PdPtTi$_2$Ge$_2$ in Pm, monoclinic, neutral missing Ge atom (VGe) (site 7 of 8), 48-atom cell, chemical potentials of the pure elements
functional: PET-OMat-S (machine-learned potential)
defect formation enthalpy ΔH$_f$: 3.47 eV

NbHg$_2$F$_6$(10$\bar{1}$0) surface in P$\bar{3}$1m, trigonal, film thickness 4.3 Å
functional: DFT (r2SCAN)
surface energy σ: 0.32 J m-2

NiCuAl2 in Fm-3m
functional: DFT (r2SCAN)
unit-cell edge length a: 5.810 angstrom

Mn3FeSi4 in R3
functional: DFT-PBEsol
unit-cell edge length a: 6.304 angstrom
unit cell dimension c: 7.689 angstrom

Ru$_7$Ti$_2$Ta$_3$ in P$\bar{3}$m1, trigonal
functional: PET-OMat-S (machine-learned potential)
B$_0$: 230 GPa

TaRb$_2$Cl$_6$(111) surface in Fm$\bar{3}$m, cubic, film thickness 23.0 Å
functional: PET-MAD-S 1.6 (machine-learned potential)
surface energy σ: 0.09 J m-2

AuMg$_2$Sr in Cmcm, orthorhombic
functional: hybrid DFT (HSE06)
remark: doubtful: it includes the strain energy of another functional's geometry
ΔH$_f$: -0.47 eV per atom

MoTi$_2$Mg(110) surface in P4/mmm, tetragonal, film thickness 11.4 Å
functional: DFT-PBEsol
surface energy σ: 1.91 J m-2

Zn$_2$Rh$_2$Ba in I4/mmm, tetragonal
functional: DFT-PBEsol
average volume per atom: 19.5 Å3/atom

Au$_3$BaSi in P2$_1$/m, monoclinic, As atom occupying a Si lattice site (AsSi), substituted fraction x = 1/6
functional: DFT-PBEsol
density of states N(E) averaged over approximately E$_F$ ± 0.4 eV: 0.372 states/eV per atom

Zn$_2$BaSb$_2$(100) surface in P4/nmm, tetragonal, film thickness 5.0 Å
functional: DFT (LDA)
WF: 4.12 eV

Pt$_2$GeSi in Pmc2$_1$, orthorhombic, neutral missing Pt atom (VPt) (site 2 of 4), 32-atom supercell
functional: DFT (r2SCAN)
density of states N(E) averaged over approximately E$_F$ ± 0.4 eV: 0.252 states/eV per atom

Al$_2$BiLaO$_6$ in Imm2, orthorhombic
functional: MACE-MPA-0 (machine-learned potential)
ΔH$_f$: -2.83 eV per atom

CuKTe, thin film exposing the (11$\bar{2}$0) face, slab thickness of about 11 Å, surface indexed in the ordered cell
functional: DFT (r2SCAN)
computed minimum direct band gap: 1.691 eV

Sn$_2$Y$_2$La$_2$O in I4/mmm, tetragonal
functional: SCAN+rVV10
density of states N(E) averaged over approximately E$_F$ ± 0.4 eV: 0.762 states/eV per atom

AgY$_5$(110) surface in P4/mmm, tetragonal, film thickness 5.0 Å
functional: MS-PBEl
WF: 2.67 eV